DFT results

crystal & system & method & remark & result \\
\hline
V_N near the SiO$_2$/GaN interface on the polar faces of GaN & 3.2 Å into the GaN from interface 2 (N-face (000$\bar{1}$) GaN against SiO$_2$), site bonded to 4 Ga & HSE06 hybrid DFT & one site in one model; this method missed its lab check & isotropic Ga-69 hyperfine coupling of the atom with the most spin (charge state +2) 227.6 MHz \\
an O vacancy near the interface of Al2O3 on Ga-terminated GaAs(001) & 0.1 Å into the amorphous Al2O3 from interface 2, the lower cation-terminated (001) face of GaAs against Al2O3, at a site bonded to 1 Al + 2 Ga & HSE06 hybrid DFT & one site in one model; this method missed its lab check & isotropic Ga-69 hyperfine coupling of the atom with the most spin (charge state -1) 3902.1 MHz \\
interstitial Ga near the a-SiO$_2$/a-InGaZnO$_4$ interface in structure model 2 & host a-SiO$_2$, depth from interface 2: 2.3 Å, bonded neighbors: 5 O at q = +3, 1 O at q = +1 & HSE06 hybrid DFT & one site in one model; its depth differs with its charge; this method missed its lab check & isotropic Ga-69 hyperfine coupling of the atom with the most spin (charge state +2) 6110.4 MHz \\
an As vacancy with added F near the interface of Al2O3 on cation-terminated In0.5Ga0.5As(001) & 4.9 Å into the In0.5Ga0.5As from interface 1, the upper cation-terminated (001) face of In0.5Ga0.5As against Al2O3 & HSE06 hybrid DFT & one site in one model; this method missed its lab check & isotropic Ga-69 hyperfine coupling of the atom with the most spin (charge state +1) 2236.0 MHz \\